DFT results

Q: What does B3LYP-D4/C-PCM give for INT2 for Y–O cleavage by HF in the Y<sub>2</sub>O<sub>3</sub> cluster model YCl<sub>2</sub>(H<sub>2</sub>O)-OY(OH)<sub>2</sub>(H<sub>2</sub>O) in aqueous solution (3 further explicit waters, etchant at 1 mol/L, a path on which the metal first binds the new group; at this point: with the bond whole and a new group other than water on the metal)?
A: The Y–O distance to the leaving group is 2.583 Å, the Y–F distance to the incoming group is 2.159 Å and the new bond–leaving group bond angle is 76 °.